Relaxed structures from a DFT study of these cases:
- H2 adsorbed on amorphous TiO2 with 4.1 OH per nm², carrying the product of Mo(C6H6)2 → Mo(C6H6)* + C6H6
- the reaction Mo(C6H6)* + H2 → MoH(C6H6·H)* on amorphous TiO2 with 4.1 OH per nm², carrying the product of Mo(C6H6)2 → Mo(C6H6)* + C6H6
- the reaction Mo(C6H6)* + H2 → Mo(H2)* + C6H6 (with the co-reactant's H-H bond parted) on amorphous TiO2 with 4.1 OH per nm², carrying the product of Mo(C6H6)2 → Mo(C6H6)* + C6H6
- the reaction Mo(C6H6)* + H2 → MoH(C6H6)* + H* (with that H on an atom that held the fragment) on amorphous TiO2 with 4.1 OH per nm², carrying the product of Mo(C6H6)2 → Mo(C6H6)* + C6H6

They can include metastable forms and reference structures, such as a clean host or a free molecule. Learned potentials proposed many of the starting structures, and made any amorphous part.

A slab (C6H12MoO75Ti36), relaxed in r2SCAN+rVV10 with the first 47 atoms held:
130
Lattice="13 0 0 -6.5 11.2583 0 0 0 30" pbc="T T F"
O 7.145 3.862 6
O -3.152 5.491 6.403
O 4.19 3.112 6.476
O 3.922 0.177 6.751
Ti 8.773 4.061 6.781
O -2.293 8.465 6.923
O 9.6 2.466 7.042
Ti 5.65 3.967 7.07
Ti -2.344 6.75 7.476
Ti 3.905 1.723 7.724
O 5.365 5.664 7.66
Ti -2.189 10.043 7.885
O -0.652 6.258 7.987
Ti 9.406 1.253 8.396
O 8.118 4.448 8.43
O 4.618 8.38 8.356
O 4.009 11.092 8.418
O 5.609 2.754 8.466
O 7.615 0.843 8.588
O 2.293 1.978 8.579
O -0.467 9.516 8.633
O -3.709 9.711 8.83
Ti 5.281 6.845 9.042
O 4.681 0.531 9.054
O -3.212 6.684 9.059
O 7.301 7.459 9.077
O 1.489 4.777 9.332
O 6.505 10.214 9.358
Ti 4.756 9.804 9.48
Ti 6.247 1.338 9.596
Ti 8.244 5.801 9.605
Ti 0.102 5.889 9.558
Ti -5.104 9.102 9.731
O 9.808 2.031 9.946
O 3.756 6.204 9.909
Ti 1.299 1.832 10.098
Ti 0.307 9.35 10.187
O 2.165 9.78 10.227
O -0.526 1.768 10.281
O 6.402 5.481 10.282
O 0.693 7.411 10.531
Ti 2.87 4.807 10.566
O -1.097 5.112 10.661
O 4.293 3.589 10.766
O 5.373 8.192 10.752
O -0.17 11.157 10.923
O 1.778 0.325 10.963
O 6.771 2.577 11.074
Ti 10.979 1.413 11.195
O 8.905 5.048 11.162
O -1.377 8.956 11.243
O 1.81 3.075 11.35
O 4.408 10.708 11.286
Ti 5.808 4.249 11.427
O -4.4 8.814 11.444
Ti -2.451 4.978 11.847
Ti 2.647 10.11 11.953
O 8.81 0.705 12.148
O 10.723 3.061 12.14
O 1.944 5.505 12.092
Ti 1.496 7.297 12.297
Ti 5.053 7.493 12.337
O 3.135 8.085 12.348
O 4.653 5.573 12.394
Ti -2.822 8.635 12.38
O 0.955 9.306 12.446
O -2.427 6.764 12.577
Ti -0.819 10.352 12.576
Ti 2.09 0.052 12.732
Ti 7.453 1.788 12.653
O -2.745 10.661 12.797
O 6.767 6.942 13.026
O 11.856 1.167 13.127
Ti 1.813 3.364 13.206
O 6.333 3.922 13.315
O 6.296 0.719 13.464
O 5.411 8.926 13.488
O 2.059 1.626 13.608
O -5.648 10.303 13.649
O -2.298 4.714 13.817
Ti -1.517 2.99 13.894
O 0.193 3.67 13.942
O 0.5 6.863 13.876
Ti 5.389 10.768 13.909
H 0.251 5.929 13.968
Ti 7.286 8.324 14.031
O -1.213 9.103 14.001
O 3.455 10.434 14.022
O 8.384 2.577 14.117
O -3.837 8.136 14.106
O 3.219 3.986 14.218
Ti 4.718 4.933 14.187
Ti -2.939 6.434 14.436
O 4.324 6.596 14.808
H 7.127 0.344 14.855
Ti 7.499 4.146 14.91
O 8.503 5.587 15.048
Ti -0.386 8.23 15.302
O 10.693 2.417 15.429
O 1.404 8.821 15.403
O 7.849 0.297 15.528
O -1.644 6.82 15.565
Ti 2.682 10.01 15.626
O 5.858 4.552 15.718
O 6.693 8.109 15.742
O 5.708 11.091 15.672
Ti 8.999 1.834 15.812
H 3.518 1.915 15.992
H 6.203 10.396 16.131
Ti 5.007 7.548 16.221
O 3.968 8.962 16.486
H 5.341 0.271 16.581
O 7.922 3.116 16.561
O 9.766 0.333 16.846
H 10.74 0.328 16.857
C 4.049 2.009 16.932
O -0.826 9.069 16.877
Mo 5.893 3.113 17.228
C 5.099 1.082 17.255
H -1.697 8.925 17.259
H 3.019 3.825 17.541
C 3.746 3.075 17.828
O 5.041 6.585 17.771
C 5.842 1.24 18.457
H 6.681 0.582 18.644
H 4.607 6.891 18.572
C 4.569 3.294 18.962
C 5.626 2.372 19.285
H 4.441 4.188 19.556
H 6.259 2.555 20.142

A slab (H8MoO75Ti36, net moment 2 μB), relaxed in r2SCAN+rVV10 with the first 47 atoms held:
120
Lattice="13 0 0 -6.5 11.2583 0 0 0 30" pbc="T T F"
O 7.145 3.862 6
O -3.152 5.491 6.403
O 4.19 3.112 6.476
O 3.922 0.177 6.751
Ti 8.773 4.061 6.781
O -2.293 8.465 6.923
O 9.6 2.466 7.042
Ti 5.65 3.967 7.07
Ti -2.344 6.75 7.476
Ti 3.905 1.723 7.724
O 5.365 5.664 7.66
Ti -2.189 10.043 7.885
O -0.652 6.258 7.987
Ti 9.406 1.253 8.396
O 8.118 4.448 8.43
O 4.618 8.38 8.356
O 4.009 11.092 8.418
O 5.609 2.754 8.466
O 7.615 0.843 8.588
O 2.293 1.978 8.579
O -0.467 9.516 8.633
O -3.709 9.711 8.83
Ti 5.281 6.845 9.042
O 4.681 0.531 9.054
O -3.212 6.684 9.059
O 7.301 7.459 9.077
O 1.489 4.777 9.332
O 6.505 10.214 9.358
Ti 4.756 9.804 9.48
Ti 6.247 1.338 9.596
Ti 8.244 5.801 9.605
Ti 0.102 5.889 9.558
Ti -5.104 9.102 9.731
O 9.808 2.031 9.946
O 3.756 6.204 9.909
Ti 1.299 1.832 10.098
Ti 0.307 9.35 10.187
O 2.165 9.78 10.227
O -0.526 1.768 10.281
O 6.402 5.481 10.282
O 0.693 7.411 10.531
Ti 2.87 4.807 10.566
O -1.097 5.112 10.661
O 4.293 3.589 10.766
O 5.373 8.192 10.752
O -0.17 11.157 10.923
O 1.778 0.325 10.963
O 6.793 2.565 11.076
Ti 10.985 1.434 11.205
O 8.907 5.052 11.161
O 1.803 3.081 11.344
O -1.379 8.98 11.265
O 4.392 10.731 11.273
Ti 5.808 4.247 11.436
O -4.403 8.753 11.439
Ti -2.445 4.953 11.843
Ti 2.67 10.121 11.954
O 1.95 5.518 12.097
O 8.786 0.709 12.175
O 10.686 3.057 12.169
O 4.672 5.61 12.338
Ti 1.512 7.299 12.297
O 3.13 8.132 12.344
Ti -2.829 8.585 12.311
Ti 5.065 7.507 12.354
O 0.939 9.352 12.429
O -2.423 6.777 12.521
Ti -0.74 10.428 12.63
Ti 2.163 0.094 12.73
Ti 7.47 1.83 12.691
O -2.688 10.609 12.718
O 6.806 6.971 12.99
O 11.891 1.185 13.119
Ti 1.86 3.393 13.22
O 6.275 3.878 13.308
O 5.496 9.002 13.406
O 6.267 0.734 13.48
O 2.187 1.649 13.59
O -5.566 10.356 13.633
O -2.175 4.775 13.792
Ti -1.481 3.002 13.92
O 0.531 6.919 13.879
Ti 5.429 10.799 13.919
O 0.254 3.639 13.975
H 0.279 5.99 14.006
Ti 7.344 8.36 13.963
O -1.147 9.164 13.968
O 3.5 10.441 14.049
O 8.373 2.586 14.148
Ti 4.767 4.959 14.147
O -3.76 8.198 14.053
O 3.229 4.052 14.226
Ti -2.87 6.466 14.428
O 4.358 6.747 14.62
Ti 7.539 4.199 14.953
O 8.599 5.651 15.009
H 7.099 0.321 15.068
Ti -0.35 8.315 15.332
O 10.733 2.483 15.431
O 1.439 8.887 15.443
O 7.886 0.327 15.64
O -1.581 6.888 15.564
O 5.834 4.862 15.664
O 6.715 8.124 15.661
Ti 2.763 10.044 15.68
O 5.778 11.078 15.678
Ti 8.997 1.926 15.874
Ti 5.073 7.47 16.124
H 6.248 10.367 16.138
O 4.041 8.872 16.475
O 8.033 3.238 16.684
O 9.861 0.365 16.832
H 10.832 0.393 16.847
O -0.86 9.191 16.835
H -1.701 9.032 17.274
Mo 6.842 4.757 17.482
O 5.427 6.408 17.72
H 7.896 5.577 18.544
H 5.405 6.815 18.593
H 6.848 3.924 18.961

A slab (H8MoO75Ti36, net moment 2 μB), relaxed in r2SCAN+rVV10 with the first 47 atoms held:
120
Lattice="13 0 0 -6.5 11.2583 0 0 0 30" pbc="T T F"
O 7.145 3.862 6
O -3.152 5.491 6.403
O 4.19 3.112 6.476
O 3.922 0.177 6.751
Ti 8.773 4.061 6.781
O -2.293 8.465 6.923
O 9.6 2.466 7.042
Ti 5.65 3.967 7.07
Ti -2.344 6.75 7.476
Ti 3.905 1.723 7.724
O 5.365 5.664 7.66
Ti -2.189 10.043 7.885
O -0.652 6.258 7.987
Ti 9.406 1.253 8.396
O 8.118 4.448 8.43
O 4.618 8.38 8.356
O 4.009 11.092 8.418
O 5.609 2.754 8.466
O 7.615 0.843 8.588
O 2.293 1.978 8.579
O -0.467 9.516 8.633
O -3.709 9.711 8.83
Ti 5.281 6.845 9.042
O 4.681 0.531 9.054
O -3.212 6.684 9.059
O 7.301 7.459 9.077
O 1.489 4.777 9.332
O 6.505 10.214 9.358
Ti 4.756 9.804 9.48
Ti 6.247 1.338 9.596
Ti 8.244 5.801 9.605
Ti 0.102 5.889 9.558
Ti -5.104 9.102 9.731
O 9.808 2.031 9.946
O 3.756 6.204 9.909
Ti 1.299 1.832 10.098
Ti 0.307 9.35 10.187
O 2.165 9.78 10.227
O -0.526 1.768 10.281
O 6.402 5.481 10.282
O 0.693 7.411 10.531
Ti 2.87 4.807 10.566
O -1.097 5.112 10.661
O 4.293 3.589 10.766
O 5.373 8.192 10.752
O -0.17 11.157 10.923
O 1.778 0.325 10.963
O 6.792 2.561 11.071
Ti 10.986 1.434 11.203
O 8.904 5.05 11.162
O 1.806 3.082 11.339
O -1.379 8.979 11.264
O 4.393 10.726 11.279
Ti 5.809 4.248 11.436
O -4.387 8.751 11.435
Ti -2.454 4.96 11.845
Ti 2.668 10.126 11.956
O 1.95 5.518 12.095
O 8.781 0.712 12.167
O 10.697 3.065 12.15
Ti 1.512 7.298 12.298
Ti -2.817 8.582 12.321
O 4.691 5.6 12.366
Ti 5.074 7.493 12.35
O 3.131 8.122 12.361
O 0.938 9.352 12.429
O -2.425 6.771 12.545
Ti -0.739 10.436 12.628
Ti 2.161 0.103 12.727
Ti 7.469 1.841 12.695
O -2.685 10.622 12.718
O 6.822 6.986 12.979
O 11.875 1.19 13.113
Ti 1.836 3.406 13.212
O 6.318 3.863 13.287
O 5.468 8.986 13.426
O 6.276 0.736 13.483
O 2.134 1.657 13.591
O -5.585 10.356 13.594
O -2.296 4.744 13.811
Ti -1.493 3.007 13.911
O 0.217 3.696 13.943
O 0.528 6.909 13.878
Ti 5.41 10.796 13.905
H 0.282 5.978 14.003
Ti 7.346 8.381 13.951
O -1.159 9.153 13.951
O -3.766 8.205 14.06
O 3.483 10.452 14.051
O 8.404 2.561 14.159
O 3.209 4.044 14.212
Ti 4.781 4.902 14.185
Ti -2.921 6.457 14.452
O 4.445 6.679 14.717
Ti 7.558 4.17 14.957
H 7.097 0.334 15.106
O 8.531 5.7 15.114
Ti -0.366 8.301 15.316
O 10.777 2.456 15.438
O 1.418 8.885 15.432
O -1.603 6.872 15.548
O 7.885 0.33 15.675
O 5.802 4.587 15.681
O 6.742 8.201 15.665
Ti 2.737 10.047 15.679
O 5.79 11.081 15.655
Ti 9.047 1.911 15.881
H 6.3 10.384 16.094
Ti 5.111 7.542 16.156
O 4.02 8.9 16.49
O 8.162 3.26 16.692
O 9.879 0.348 16.838
H 10.851 0.357 16.847
O -0.881 9.172 16.819
H -1.718 9.021 17.266
Mo 6.992 4.806 17.411
O 5.611 6.47 17.679
H 6.038 3.726 18.276
H 5.553 6.778 18.589
H 7.956 5.375 18.754

A slab (C6H14MoO75Ti36), relaxed in r2SCAN+rVV10 with the first 47 atoms held:
132
Lattice="13 0 0 -6.5 11.2583 0 0 0 30" pbc="T T F"
O 7.145 3.862 6
O -3.152 5.491 6.403
O 4.19 3.112 6.476
O 3.922 0.177 6.751
Ti 8.773 4.061 6.781
O -2.293 8.465 6.923
O 9.6 2.466 7.042
Ti 5.65 3.967 7.07
Ti -2.344 6.75 7.476
Ti 3.905 1.723 7.724
O 5.365 5.664 7.66
Ti -2.189 10.043 7.885
O -0.652 6.258 7.987
Ti 9.406 1.253 8.396
O 8.118 4.448 8.43
O 4.618 8.38 8.356
O 4.009 11.092 8.418
O 5.609 2.754 8.466
O 7.615 0.843 8.588
O 2.293 1.978 8.579
O -0.467 9.516 8.633
O -3.709 9.711 8.83
Ti 5.281 6.845 9.042
O 4.681 0.531 9.054
O -3.212 6.684 9.059
O 7.301 7.459 9.077
O 1.489 4.777 9.332
O 6.505 10.214 9.358
Ti 4.756 9.804 9.48
Ti 6.247 1.338 9.596
Ti 8.244 5.801 9.605
Ti 0.102 5.889 9.558
Ti -5.104 9.102 9.731
O 9.808 2.031 9.946
O 3.756 6.204 9.909
Ti 1.299 1.832 10.098
Ti 0.307 9.35 10.187
O 2.165 9.78 10.227
O -0.526 1.768 10.281
O 6.402 5.481 10.282
O 0.693 7.411 10.531
Ti 2.87 4.807 10.566
O -1.097 5.112 10.661
O 4.293 3.589 10.766
O 5.373 8.192 10.752
O -0.17 11.157 10.923
O 1.778 0.325 10.963
O 6.786 2.58 11.093
Ti 10.987 1.406 11.191
O 8.902 5.047 11.162
O 1.813 3.073 11.315
O -1.387 8.985 11.275
O 4.415 10.732 11.266
Ti 5.805 4.257 11.441
O -4.396 8.752 11.438
Ti -2.448 4.957 11.835
Ti 2.684 10.03 11.968
O 1.972 5.431 12.124
O 8.813 0.71 12.17
O 10.712 3.06 12.15
Ti 1.512 7.332 12.304
Ti -2.83 8.604 12.324
O 4.703 5.609 12.387
Ti 5.072 7.532 12.358
O 3.197 8.122 12.41
O -2.433 6.779 12.532
O 0.91 9.349 12.466
Ti -0.724 10.433 12.637
Ti 2.17 0.137 12.735
Ti 7.526 1.804 12.652
O -2.691 10.623 12.739
O 6.811 6.995 13.043
O 11.942 1.2 13.095
Ti 1.869 3.498 13.156
O 6.319 3.955 13.374
O 6.308 0.737 13.487
O 2.205 1.719 13.54
O 5.493 9.007 13.473
O -5.556 10.378 13.651
O -2.211 4.756 13.794
Ti -1.437 3.016 13.869
O 0.53 6.868 13.938
Ti 5.459 10.829 13.923
O 0.274 3.699 13.957
H 0.329 5.925 14.049
Ti 7.342 8.38 14.013
O -1.173 9.163 13.993
O 8.403 2.625 14.121
O -3.775 8.192 14.074
O 3.521 10.505 14.063
O 3.276 4.06 14.205
Ti 4.781 4.988 14.188
Ti -2.903 6.451 14.413
O 4.368 6.724 14.706
H 7.137 0.374 14.97
Ti 7.518 4.172 15
O 8.533 5.616 14.995
Ti -0.324 8.244 15.263
O 10.803 2.429 15.383
O 1.444 8.906 15.364
O 7.882 0.361 15.606
O -1.641 6.863 15.554
Ti 2.724 10.084 15.645
O 6.736 8.145 15.739
O 5.8 11.14 15.688
Ti 9.086 1.897 15.791
H 3.76 2.21 15.81
O 5.905 4.718 15.769
Ti 5.037 7.603 16.129
H 6.337 10.47 16.134
O 8.179 3.234 16.523
O 4.008 8.985 16.499
H 2.161 3.952 16.611
O 9.853 0.387 16.845
H 10.827 0.372 16.833
C 3.8 2.528 16.845
O -0.734 8.993 16.894
H 5.508 1.275 17.345
C 2.901 3.548 17.287
H -1.577 8.751 17.288
Mo 4.966 4.233 17.622
C 4.791 2 17.71
O 4.916 6.455 17.657
H 6.953 4.282 18.123
H 4.423 6.79 18.412
C 3.026 4.04 18.626
H 6.618 4.752 18.659
H 2.399 4.864 18.947
C 4.931 2.548 19.02
C 4.011 3.526 19.513
H 5.757 2.23 19.642
H 4.12 3.928 20.51

A slab (C6H14MoO75Ti36), relaxed in r2SCAN+rVV10 with the first 47 atoms held:
132
Lattice="13 0 0 -6.5 11.2583 0 0 0 30" pbc="T T F"
O 7.145 3.862 6
O -3.152 5.491 6.403
O 4.19 3.112 6.476
O 3.922 0.177 6.751
Ti 8.773 4.061 6.781
O -2.293 8.465 6.923
O 9.6 2.466 7.042
Ti 5.65 3.967 7.07
Ti -2.344 6.75 7.476
Ti 3.905 1.723 7.724
O 5.365 5.664 7.66
Ti -2.189 10.043 7.885
O -0.652 6.258 7.987
Ti 9.406 1.253 8.396
O 8.118 4.448 8.43
O 4.618 8.38 8.356
O 4.009 11.092 8.418
O 5.609 2.754 8.466
O 7.615 0.843 8.588
O 2.293 1.978 8.579
O -0.467 9.516 8.633
O -3.709 9.711 8.83
Ti 5.281 6.845 9.042
O 4.681 0.531 9.054
O -3.212 6.684 9.059
O 7.301 7.459 9.077
O 1.489 4.777 9.332
O 6.505 10.214 9.358
Ti 4.756 9.804 9.48
Ti 6.247 1.338 9.596
Ti 8.244 5.801 9.605
Ti 0.102 5.889 9.558
Ti -5.104 9.102 9.731
O 9.808 2.031 9.946
O 3.756 6.204 9.909
Ti 1.299 1.832 10.098
Ti 0.307 9.35 10.187
O 2.165 9.78 10.227
O -0.526 1.768 10.281
O 6.402 5.481 10.282
O 0.693 7.411 10.531
Ti 2.87 4.807 10.566
O -1.097 5.112 10.661
O 4.293 3.589 10.766
O 5.373 8.192 10.752
O -0.17 11.157 10.923
O 1.778 0.325 10.963
O 6.79 2.585 11.073
Ti 10.986 1.407 11.191
O 8.906 5.053 11.163
O 1.81 3.071 11.322
O -1.375 8.98 11.309
O 4.42 10.733 11.261
Ti 5.803 4.261 11.439
O -4.414 8.728 11.436
Ti -2.444 4.961 11.838
Ti 2.695 10.026 11.968
O 1.976 5.423 12.132
O 8.82 0.701 12.16
O 10.708 3.063 12.156
Ti 1.52 7.332 12.302
Ti -2.858 8.593 12.316
O 4.698 5.613 12.4
Ti 5.087 7.53 12.361
O 3.208 8.115 12.418
O -2.428 6.779 12.539
O 0.924 9.35 12.471
Ti 7.524 1.795 12.623
Ti -0.721 10.412 12.65
Ti 2.185 0.152 12.738
O -2.697 10.589 12.752
O 11.93 1.206 13.103
O 6.816 6.984 13.065
Ti 1.875 3.514 13.167
O 6.34 3.959 13.333
O 6.303 0.745 13.468
O 2.25 1.736 13.54
O 5.523 9.014 13.451
O -5.54 10.399 13.653
O -2.196 4.762 13.798
Ti -1.453 3.016 13.876
O 0.501 6.87 13.917
Ti 5.473 10.833 13.92
O 0.268 3.673 13.95
H 0.301 5.928 14.031
Ti 7.348 8.389 14.016
O 3.547 10.486 14.036
O 8.401 2.602 14.102
O -3.754 8.199 14.068
O -1.099 9.252 14.1
Ti 4.775 5 14.209
O 3.254 4.095 14.261
Ti -2.899 6.455 14.426
O 4.418 6.699 14.79
H 7.192 0.348 14.857
Ti 7.51 4.16 14.927
O 8.556 5.59 15.023
Ti -0.275 8.228 15.296
O 10.749 2.455 15.4
O 1.511 8.842 15.363
O 7.913 0.314 15.524
O -1.639 6.879 15.561
Ti 2.766 10.047 15.624
O 5.901 4.617 15.744
O 6.782 8.181 15.737
O 5.799 11.171 15.682
Ti 9.056 1.867 15.785
H 3.59 2.204 15.751
H 5.343 0.455 16.029
H 6.321 10.497 16.141
Ti 5.099 7.615 16.221
O 4.061 9.024 16.499
O 8.002 3.136 16.551
C 4.094 2.096 16.704
O 9.829 0.382 16.842
C 5.114 1.122 16.847
H 10.803 0.383 16.854
O -0.611 8.926 16.969
Mo 5.953 3.147 17.318
H -1.444 8.692 17.388
H 3.042 3.762 17.641
C 3.777 2.981 17.777
O 5.109 6.676 17.797
H 6.699 0.371 18.129
C 5.87 1.063 18.059
H 6.354 4.877 18.279
H 6.934 4.394 18.525
H 4.595 6.991 18.546
C 4.525 2.905 18.983
C 5.564 1.932 19.141
H 4.349 3.633 19.764
H 6.151 1.901 20.048

A slab (C6H12MoO75Ti36), relaxed in r2SCAN+rVV10 with the first 47 atoms held:
130
Lattice="13 0 0 -6.5 11.2583 0 0 0 30" pbc="T T F"
O 7.145 3.862 6
O -3.152 5.491 6.403
O 4.19 3.112 6.476
O 3.922 0.177 6.751
Ti 8.773 4.061 6.781
O -2.293 8.465 6.923
O 9.6 2.466 7.042
Ti 5.65 3.967 7.07
Ti -2.344 6.75 7.476
Ti 3.905 1.723 7.724
O 5.365 5.664 7.66
Ti -2.189 10.043 7.885
O -0.652 6.258 7.987
Ti 9.406 1.253 8.396
O 8.118 4.448 8.43
O 4.618 8.38 8.356
O 4.009 11.092 8.418
O 5.609 2.754 8.466
O 7.615 0.843 8.588
O 2.293 1.978 8.579
O -0.467 9.516 8.633
O -3.709 9.711 8.83
Ti 5.281 6.845 9.042
O 4.681 0.531 9.054
O -3.212 6.684 9.059
O 7.301 7.459 9.077
O 1.489 4.777 9.332
O 6.505 10.214 9.358
Ti 4.756 9.804 9.48
Ti 6.247 1.338 9.596
Ti 8.244 5.801 9.605
Ti 0.102 5.889 9.558
Ti -5.104 9.102 9.731
O 9.808 2.031 9.946
O 3.756 6.204 9.909
Ti 1.299 1.832 10.098
Ti 0.307 9.35 10.187
O 2.165 9.78 10.227
O -0.526 1.768 10.281
O 6.402 5.481 10.282
O 0.693 7.411 10.531
Ti 2.87 4.807 10.566
O -1.097 5.112 10.661
O 4.293 3.589 10.766
O 5.373 8.192 10.752
O -0.17 11.157 10.923
O 1.778 0.325 10.963
O 6.785 2.576 11.069
Ti 10.988 1.429 11.198
O 8.903 5.043 11.158
O 1.807 3.079 11.345
O -1.389 8.983 11.261
O 4.391 10.73 11.269
Ti 5.803 4.26 11.448
O -4.389 8.752 11.434
Ti -2.451 4.959 11.841
Ti 2.671 10.127 11.955
O 8.773 0.719 12.15
O 10.711 3.062 12.149
O 1.955 5.516 12.1
O 4.671 5.599 12.349
Ti 1.511 7.296 12.295
O 3.125 8.134 12.345
Ti -2.825 8.575 12.329
Ti 5.069 7.504 12.365
O 0.933 9.36 12.431
O -2.442 6.766 12.535
Ti -0.75 10.432 12.615
Ti 2.154 0.096 12.732
Ti 7.463 1.842 12.668
O -2.697 10.62 12.724
O 6.796 6.967 13.014
O 11.915 1.188 13.096
Ti 1.871 3.399 13.216
O 6.285 3.894 13.329
O 5.479 8.996 13.436
O 6.253 0.742 13.467
O 2.178 1.653 13.602
O -5.57 10.348 13.631
O -2.208 4.758 13.797
Ti -1.457 3.009 13.887
O 0.498 6.905 13.855
O -1.184 9.133 13.926
Ti 5.426 10.805 13.912
O 0.262 3.672 13.96
H 0.258 5.972 13.977
Ti 7.329 8.358 14.006
O 3.488 10.479 13.989
O 8.401 2.638 14.072
O -3.775 8.174 14.073
O 3.232 4.05 14.24
Ti 4.766 4.97 14.177
Ti -2.905 6.443 14.459
O 4.338 6.735 14.597
H 7.097 0.367 14.935
Ti 7.527 4.175 15.006
O 8.608 5.616 15.135
Ti -0.386 8.307 15.302
O 10.777 2.438 15.394
O 1.389 8.86 15.409
O 7.867 0.333 15.534
O -1.603 6.876 15.574
Ti 2.71 10.043 15.605
O 5.852 4.884 15.713
O 6.726 8.121 15.69
O 5.787 11.119 15.662
Ti 9.049 1.871 15.76
Ti 5.009 7.545 16.11
H 6.225 10.396 16.137
H 3.749 2.023 16.161
O 4.008 9.008 16.375
O 8.096 3.116 16.645
O 9.818 0.344 16.787
H 10.789 0.331 16.829
O -0.909 9.245 16.78
H 5.62 0.519 16.939
C 4.306 2.27 17.056
Mo 6.149 3.442 17.165
H -1.774 9.1 17.174
C 5.382 1.418 17.492
H 3.19 4.077 17.482
O 4.898 6.699 17.693
C 3.961 3.402 17.838
H 5.234 5.793 17.827
C 6.095 1.733 18.675
H 6.951 1.125 18.943
C 4.804 3.824 18.893
C 5.906 2.981 19.308
H 4.576 4.723 19.45
H 6.533 3.286 20.134
